Calculated properties

At the r2SCAN with semicore states level, an O atom (bonded to 1 Ga and 2 Zn at 1.79 to 1.94 Å) in amorphous In-Ga-Zn oxide (In:Ga:Zn = 1:3:6) (defect-free, quenched sample 1) (remark: such values missed their lab check; a learned potential made the glass) shows a ¹⁷O quadrupole coupling constant (C_Q) of 4.77 MHz.

At the r2SCAN meta-GGA level, an O atom (bonded to 2 In and 1 Ga; 3.54 Å from the defect) at interstitial H (charge -1; as a hydroxyl; nearest metals Ga at 2.4 Å, In at 2.7 Å, In at 2.8 Å, Zn at 3.0 Å and In at 3.0 Å) in a-InGaZnO (In:Ga:Zn = 1:1:2) (remark: such values missed their lab check; a learned potential made the glass; it may ionize in a larger cell; metals trap two of the electrons, and in HSE06 such forms are almost never as stable as charge +1; includes a lasting rearrangement of the glass) shows a ¹⁷O quadrupole coupling constant (C_Q) of 3.80 MHz and an asymmetry ηQ of the quadrupole coupling tensor of 0.59.

According to LAK on r2SCAN geometries, an O atom (bonded to 2 Ga and 1 Zn; 3.68 Å from the defect) at an O vacancy holding two H (charge 0; as two H on metals; the missing O was bonded to 4 In; nearest metals In at 2.1 Å, In at 2.2 Å, In at 2.6 Å, In at 2.6 Å and In at 3.3 Å) in a-InGaZnO (In:Ga:Zn = 4:2:3) (remark: such values missed their lab check; a learned potential made the glass) has a ¹⁷O quadrupole coupling constant (C_Q) of 5.46 MHz.

According to HSE06 on r2SCAN geometries, an O atom (bonded to 4 In; 3.52 Å from the defect) at interstitial H (charge +1; as a hydroxyl; nearest metals Zn at 2.4 Å, Zn at 2.4 Å, In at 2.7 Å, In at 2.7 Å and In at 2.7 Å) in amorphous InGaZnO4 of low density (5.24 g/cm³) (remark: such values missed their lab check; a learned potential made the glass; the sign means little, as η is near 1) has a ¹⁷O quadrupole coupling constant (C_Q) of 1.69 MHz.

According to HSE06 on r2SCAN geometries, an O atom (bonded to 2 In and 2 Zn; 2.77 Å from the defect) at an O vacancy (charge +2; the missing O was bonded to 2 In and 2 Zn; nearest metals In at 2.1 Å, Zn at 2.6 Å, Zn at 2.6 Å, In at 2.7 Å and Zn at 3.2 Å) in amorphous oxide of In and Zn in the atomic ratio 1:3 (remark: such values missed their lab check; a learned potential made the glass; includes a lasting rearrangement of the glass) has a ¹⁷O quadrupole coupling constant (C_Q) of 3.80 MHz.

At the LAK on r2SCAN geometries level, an O atom (bonded to 1 In, 1 Ga and 1 Zn; 2.91 Å from the defect) at an O vacancy holding two H (charge +2; as one H on metal and a hydroxyl; the missing O was bonded to 1 In and 3 Zn; nearest metals Zn at 1.9 Å, Zn at 2.0 Å, Zn at 2.4 Å, In at 2.6 Å and Ga at 3.1 Å) in amorphous In-Ga-Zn oxide (In:Ga:Zn = 1:1:4) (remark: such values missed their lab check; a learned potential made the glass) shows a ¹⁷O quadrupole coupling constant (C_Q) of 5.00 MHz.

According to r2SCAN meta-GGA, an O atom (bonded to 3 Zn; 3.12 Å from the defect) at interstitial H (charge -1; as a hydroxyl; nearest metals Zn at 2.5 Å, Ga at 2.6 Å, Zn at 2.6 Å, Zn at 2.6 Å and Zn at 2.6 Å) in amorphous oxide of Ga and Zn in the atomic ratio 1:1 (remark: such values missed their lab check; a learned potential made the glass; it may ionize in a larger cell; metals trap two of the electrons, and in HSE06 such forms are almost never as stable as charge +1; includes a lasting rearrangement of the glass) has a ¹⁷O quadrupole coupling constant (C_Q) of 5.05 MHz and an asymmetry ηQ of the quadrupole coupling tensor of 0.14.

According to r2SCAN meta-GGA, an O atom (bonded to 1 In, 1 Ga and 1 Zn at 1.81 to 2.08 Å) in amorphous In-Ga-Zn oxide (In:Ga:Zn = 4:1:1) (defect-free, quenched sample 2) (remark: such values missed their lab check; a learned potential made the glass) has a ¹⁷O quadrupole coupling constant (C_Q) of 5.05 MHz and an asymmetry ηQ of the quadrupole coupling tensor of 0.43.

At the r2SCAN meta-GGA level, an O atom (bonded to 2 In and 2 Zn; 3.18 Å from the defect) at an O vacancy (charge 0; the missing O was bonded to 2 In and 2 Zn; nearest metals Zn at 1.6 Å, In at 1.9 Å, In at 2.2 Å, Zn at 2.4 Å and In at 3.5 Å) in a-InGaZnO (In:Ga:Zn = 2:1:1) (remark: such values missed their lab check; a learned potential made the glass) shows a ¹⁷O quadrupole coupling constant (C_Q) of -1.79 MHz and an asymmetry ηQ of the quadrupole coupling tensor of 0.81.

According to r2SCAN with semicore states, an O atom (bonded to 3 In and 1 Zn at 2.10 to 2.19 Å) in a-InGaZnO (In:Ga:Zn = 2:2:1) (pristine, quenched model 8) (remark: such values missed their lab check; a learned potential made the glass) has a ¹⁷O quadrupole coupling constant (C_Q) of 1.45 MHz.

At the r2SCAN meta-GGA level, an O atom (bonded to 1 In, 2 Ga and 1 Zn at 1.85 to 2.44 Å) in a-InGaZnO (In:Ga:Zn = 1:2:1) (pristine, quenched model 1) (remark: such values missed their lab check; a learned potential made the glass; the sign means little, as η is near 1) shows a ¹⁷O quadrupole coupling constant (C_Q) of -3.27 MHz and an asymmetry ηQ of the quadrupole coupling tensor of 0.95.

At the r2SCAN meta-GGA level, an O atom (bonded to 1 In and 2 Ga; to 2 In and 2 Ga without the defect; 2.56 Å from the defect) at interstitial H (charge -1; as H on metal; nearest metals Ga at 1.7 Å, In at 2.0 Å, In at 2.7 Å, Ga at 3.0 Å and In at 3.6 Å) in amorphous oxide of In and Ga in the atomic ratio 1:1 (remark: such values missed their lab check; a learned potential made the glass; usually not the lowest form at this charge) shows a ¹⁷O quadrupole coupling constant (C_Q) of 5.38 MHz and an asymmetry ηQ of the quadrupole coupling tensor of 0.42.